Computed values

We ran r2SCAN on HSE06 geometries on a Ti-on-Al substitution next to an O-on-N substitution in w-aluminum nitride (charge -1, spin 3/2, about C1 symmetry, nucleus: Al with 4 N at 1.87 to 1.90 Å, 5.3 Å from the atom with the most spin) (remark: the isotropic part lacks core polarization) and found that its ²⁷Al isotropic hyperfine coupling constant is 8.75 MHz and its axial part b of the aluminum-27 hyperfine interaction (A∥ = A_iso + 2b) is 0.53 MHz. When an Al-site vacancy next to a N-on-O substitution in θ-alumina in C2/m (charge +1, spin 1/2, on the Al site with 4 O at a mean 1.77 Å and the O site with 3 Al at a mean 1.83 Å, about C1 symmetry, nucleus: Al with 6 O at 1.83 to 2.00 Å, 2.7 Å from the atom with the most spin) is calculated with PBEsol on HSE06 geometries (remark: the isotropic part lacks core polarization), the ²⁷Al isotropic hyperfine coupling constant is 46.3 MHz and the axial part b of the aluminum-27 hyperfine interaction (A∥ = A_iso + 2b) is 4.20 MHz.